Computed values

[PBEsol] PbSnCo4Mn2 in P4/mmm: mixing enthalpy with respect to Fm-3m MnCo2Sn and Fm-3m MnCo2Pb = 1.018 meV/atom